{"formula": "A15 V3Ir", "sg": "Pm-3n", "xc": "r²SCAN+SOC", "mean density of states in a window of roughly ±0.4 eV centred on EF [states/eV per atom]": 0.708}
{"formula": "Pd6Au2CdAg3", "sg": "I4mm", "xc": "TM", "mean density of states in a window of roughly ±0.4 eV centred on EF [states/eV per atom]": 0.565}
{"formula": "Ti3Si3Mo2Ru4", "sg": "I4/mmm", "xc": "MS0", "mean density of states in a window of roughly ±0.4 eV centred on EF [states/eV per atom]": 0.512, "ΔH_mix relative to Ti3MoRu2 (P4/mmm) and Si3MoRu2 (P4/mmm) [meV/atom]": -150.8}
{"formula": "LaCuSi3", "sg": "Fmm2", "xc": "DFT-LDA", "mean density of states in a window of roughly ±0.4 eV centred on EF [states/eV per atom]": 0.397}
{"formula": "Re4S5Se3", "sg": "P3m1", "xc": "r²SCAN+D3(BJ)", "mean density of states in a window of roughly ±0.4 eV centred on EF [states/eV per atom]": 0.823}
{"formula": "SrPbFeNbO6", "sg": "F-43m", "xc": "WC", "remark": "not the ground state; doubtful: the run may have ended in a false, metastable or unconverged electronic or spin state", "mean density of states in a window of roughly ±0.4 eV centred on EF [states/eV per atom]": 0.436, "spin polarization around the Fermi energy [%]": -48.10, "maximum atom-resolved spin moment [μ_B]": 1.275}
{"formula": "Al5N2Sb3", "sg": "Imm2", "xc": "HSE06 hybrid DFT", "mean density of states in a window of roughly ±0.4 eV centred on EF [states/eV per atom]": 0.110}
{"formula": "Ca3Pb6BiSb2", "sg": "C2/m", "case": "on the lattice of Ca3In6BiSb2", "xc": "HISS", "mean density of states in a window of roughly ±0.4 eV centred on EF [states/eV per atom]": 0.403}
{"formula": "TaNb2Au6Ga3", "sg": "Cmmm", "xc": "DFT (PBEsol)", "mean density of states in a window of roughly ±0.4 eV centred on EF [states/eV per atom]": 0.507}
{"formula": "W3RuCN", "sg": "C2", "xc": "SOGGA", "mean density of states in a window of roughly ±0.4 eV centred on EF [states/eV per atom]": 0.513}
{"formula": "Mg6NiPtPd4", "sg": "I4/mmm", "xc": "optB86b-vdW", "mean density of states in a window of roughly ±0.4 eV centred on EF [states/eV per atom]": 0.311, "ΔH_mix relative to Mg3PtPd2 (P4/mmm) and Mg3NiPd2 (P4/mmm) [meV/atom]": -7.530}
{"formula": "Y3Lu3Ru4In2", "sg": "I4/mmm", "xc": "SOGGA", "mean density of states in a window of roughly ±0.4 eV centred on EF [states/eV per atom]": 0.524}
{"formula": "Pd3Al", "sg": "R-3m", "xc": "r2SCAN meta-GGA", "mean density of states in a window of roughly ±0.4 eV centred on EF [states/eV per atom]": 0.694, "maximum phonon frequency at Γ (simulation cell) [cm-1]": 245.3}
{"formula": "IrPb2", "sg": "Fm-3m", "xc": "HSE06 hybrid DFT", "mean density of states in a window of roughly ±0.4 eV centred on EF [states/eV per atom]": 0.383, "maximum phonon frequency at Γ (simulation cell) [cm-1]": 129.1}
{"formula": "Rh2PdAuNi4Ge4", "sg": "I4mm", "xc": "SCAN", "mean density of states in a window of roughly ±0.4 eV centred on EF [states/eV per atom]": 0.308}
{"formula": "ZrGe", "sg": "P21/m", "xc": "TM", "mean density of states in a window of roughly ±0.4 eV centred on EF [states/eV per atom]": 0.386}
{"formula": "MnFeCo6B4", "sg": "Amm2", "xc": "HSE06 hybrid DFT", "mean density of states in a window of roughly ±0.4 eV centred on EF [states/eV per atom]": 0.233, "spin polarization around the Fermi energy [%]": -14.62, "maximum atom-resolved spin moment [μ_B]": 3.469}
{"formula": "Ca4TaNbAs6", "sg": "C2", "xc": "r2SCAN meta-GGA", "mean density of states in a window of roughly ±0.4 eV centred on EF [states/eV per atom]": 0.156}
{"formula": "WO2", "sg": "I4/mmm", "xc": "rVV10", "mean density of states in a window of roughly ±0.4 eV centred on EF [states/eV per atom]": 1.343, "maximum phonon frequency at Γ (simulation cell) [cm-1]": 526.5}
{"formula": "ScNi2Si2", "sg": "Fmmm", "xc": "DFT (PBEsol)", "mean density of states in a window of roughly ±0.4 eV centred on EF [states/eV per atom]": 0.647, "shear modulus (VRH average) [GPa]": 66.33, "Young's modulus (Voigt–Reuss–Hill average) [GPa]": 174.3, "Hill-averaged Poisson ratio": 0.314, "polycrystalline longitudinal elastic wave velocity vl [km s⁻¹]": 6.762, "transverse sound velocity vt of the polycrystalline aggregate [km s⁻¹]": 3.521}
{"formula": "CrIr3", "sg": "R-3m", "xc": "r2SCAN meta-GGA", "mean density of states in a window of roughly ±0.4 eV centred on EF [states/eV per atom]": 0.679, "spin polarization around the Fermi energy [%]": 36.68, "maximum phonon frequency at Γ (simulation cell) [cm-1]": 243.1}
{"formula": "Ba2AuCuAs2", "sg": "Amm2", "xc": "rMS-RPBEl", "mean density of states in a window of roughly ±0.4 eV centred on EF [states/eV per atom]": 0.171}
{"formula": "HfZr5N6", "sg": "P4/mmm", "xc": "HSE03+SOC", "mean density of states in a window of roughly ±0.4 eV centred on EF [states/eV per atom]": 0.285}
{"formula": "Pd4SiGe", "sg": "Imma", "xc": "DFT (PBEsol)", "mean density of states in a window of roughly ±0.4 eV centred on EF [states/eV per atom]": 0.198, "shear modulus (VRH average) [GPa]": 48.68, "Young's modulus (Voigt–Reuss–Hill average) [GPa]": 134.0, "maximum phonon frequency at Γ (simulation cell) [cm-1]": 407.8, "ΔH_mix relative to Pd2Si (P4/nmm) and Pd2Ge (P4/nmm) [meV/atom]": 4.395, "Hill-averaged Poisson ratio": 0.376}
{"formula": "Mo3SnS6Se2", "sg": "P3m1", "xc": "DFT-LDA", "mean density of states in a window of roughly ±0.4 eV centred on EF [states/eV per atom]": 0.085}
{"formula": "RuPtO4", "sg": "Cmmm", "xc": "DFT (PBEsol)", "mean density of states in a window of roughly ±0.4 eV centred on EF [states/eV per atom]": 0.541, "spin polarization around the Fermi energy [%]": 5.87, "maximum atom-resolved spin moment [μ_B]": 0.190}
{"formula": "La4CuAu2Ge", "sg": "Pmm2", "xc": "TM", "mean density of states in a window of roughly ±0.4 eV centred on EF [states/eV per atom]": 0.976}
{"formula": "MoFe4", "sg": "Fmmm", "xc": "r²SCAN+rVV10", "mean density of states in a window of roughly ±0.4 eV centred on EF [states/eV per atom]": 0.711, "spin polarization around the Fermi energy [%]": -7.08, "maximum atom-resolved spin moment [μ_B]": 2.746}
{"formula": "BaCa2Si6", "sg": "R-3", "xc": "DFT-LDA", "mean density of states in a window of roughly ±0.4 eV centred on EF [states/eV per atom]": 0.228, "ΔH_mix relative to BaSi2 (P-3m1) and CaSi2 (P-3m1) [meV/atom]": 19.96}
{"formula": "PdRhCo3", "sg": "Cmmm", "xc": "BEEF-vdW", "mean density of states in a window of roughly ±0.4 eV centred on EF [states/eV per atom]": 1.221, "spin polarization around the Fermi energy [%]": -45.19, "maximum atom-resolved spin moment [μ_B]": 1.827}
{"formula": "HfZr3Nb2N6", "sg": "P-6m2", "xc": "optB88-vdW", "mean density of states in a window of roughly ±0.4 eV centred on EF [states/eV per atom]": 0.358}
{"formula": "HfZrSn2Se8", "sg": "P-1", "xc": "DFT-LDA", "mean density of states in a window of roughly ±0.4 eV centred on EF [states/eV per atom]": 0.322}